At the r2SCAN level, Ta₄FeP (001) in #124 (FeP-terminated, with 4 Ta beneath) shows an E_vac − E_F of 4.39 eV. According to r2SCAN, the (0001) surface of Tb2Co2I in P63/mmc (ending in I over Tb) has an E_vac − E_F of 4.42 eV. At the r2SCAN level, Pt₇Zn₁₂ (110) in #55 (Zn-terminated, with Pt, a half-occupied layer of Zn, Pt, Zn, Pt, Zn, a half-occupied layer of Zn, PtZn₂ and Zn beneath) shows an E_vac − E_F of 4.49 eV. According to r2SCAN, the (11-1) surface of Ba3RuO6 in C2/m (ending in O over BaRuO2) has an E_vac − E_F of 4.10 eV. According to r2SCAN+rVV10, the (100) surface of Ag2TeSe3 in Cc (ending in Te0.5Se0.5 (out of Ag2TeSe3) over Ag2TeSe3) has an E_vac − E_F of 5.01 eV. At the r2SCAN level, YRh₂Ge₂ (001) in #139 (terminated by a half-occupied layer of Y, with Ge beneath) shows an E_vac − E_F of 2.86 eV. According to r2SCAN, the (100) surface of MnCoP in Pnma (ending in Mn over Co) has an E_vac − E_F of 3.62 eV. According to r2SCAN, YMg₅Rh (001) in #63 (Mg-terminated, with Mg and YRh beneath) has an E_vac − E_F of 3.28 eV. At the r2SCAN level, Sc₃RhGa₃Ge₂ (11-20) in #189 (Ga-terminated, with 2 Sc beneath) shows an E_vac − E_F of 3.23 eV. At the r2SCAN+rVV10 level, the (100) surface of inverse perovskite Ba3PbO in Pm-3m (ending in BaPb over Ba2O) shows an E_vac − E_F of 2.96 eV. At the r2SCAN level, ZnPdGaO₄ (110) in #12 (Pd-terminated, with Zn beneath) shows an E_vac − E_F of 3.27 eV. According to r2SCAN, BaPt₄Si₄ (100) in #87 (terminated by 2 Si, with Pt beneath) has an E_vac − E_F of 4.75 eV. According to r2SCAN, ZrMnRh₂ (001) in #123 (terminated by 2 Rh, with ZrMn beneath) has an E_vac − E_F of 4.41 eV. According to r2SCAN, Sc₄GeSe₃ (101) in #139 (ScSe-terminated, with ScSe and ScGe beneath) has an E_vac − E_F of 2.87 eV. As measured, Sn (white tin, I41/amd) has a work function of 4.4 eV. According to r2SCAN, the (101) surface of beta-Sn in I41/amd (ending in Sn over Sn) has an E_vac − E_F of 4.19 eV. According to r2SCAN, the (0001) surface of Sr3Al2NbO9 in P-3m1 (ending in half a plane of Nb over SrO3) has an E_vac − E_F of 7.35 eV. According to r2SCAN, Y₄ZrN₅ (110) in #87 (Y-terminated, with N beneath) has an E_vac − E_F of 1.69 eV. According to r2SCAN, ScRu₂Al (111) in #123 (ScRu₂Al-terminated, with ScRu₂Al beneath) has an E_vac − E_F of 4.34 eV. According to r2SCAN, Sc₃MgO (100) in #221 (Sc₂O-terminated, with ScMg beneath) has an E_vac − E_F of 3.16 eV. At the r2SCAN level, the (110) surface of TaW in Cmmm (ending in Ta over W) shows an E_vac − E_F of 3.83 eV. According to r2SCAN, YPt₂B (10-11) in #180 (terminated by a half-occupied layer of Y, with YPt beneath) has an E_vac − E_F of 3.11 eV. According to r2SCAN, TbZn (100) in #221 (Zn-terminated, with Tb beneath) has an E_vac − E_F of 4.23 eV. At the r2SCAN level, the (110) surface of ScAu2 in I4/mmm (ending in ScAu2 over ScAu2) shows an E_vac − E_F of 4.25 eV. According to r2SCAN, the (103) surface of Ta4MoFe in P4/mmm (ending in Ta4MoFe over Ta4MoFe) has an E_vac − E_F of 4.69 eV. According to r2SCAN+rVV10, Ba₃MgO (111) in #221 (O-terminated, with Ba₃Mg beneath) has an E_vac − E_F of 2.79 eV. At the r2SCAN level, Mn₃Ru₃ZnP₄ (0001) in #187 (terminated by Mn₃P (out of Mn₃ZnP), with Ru₃P₃ beneath) shows an E_vac − E_F of 3.81 eV. At the r2SCAN level, Co₂ZnGa (101) in #139 (terminated by a half-occupied layer of Co, with Zn beneath) shows an E_vac − E_F of 4.61 eV. According to r2SCAN, infinite-layer LaNiO₂ (101) (terminated by a half-occupied layer of O, with LaNiO beneath) has an E_vac − E_F of 3.07 eV. According to r2SCAN, TiAl3-type VPd₃ (001) (terminated by 2 Pd, with VPd beneath) has an E_vac − E_F of 4.70 eV. At the r2SCAN level, the (01-15) surface of Hf2ZrN2 in R-3m (ending in Hf over N) shows an E_vac − E_F of 3.30 eV. According to r2SCAN, the (10-10) surface of HfSn2 in P6222 (ending in half a plane of Hf over 2 Sn) has an E_vac − E_F of 3.95 eV. At the r2SCAN level, Ni₇Si₈ (100) in #10 (Ni-terminated, with Si beneath) shows an E_vac − E_F of 4.75 eV.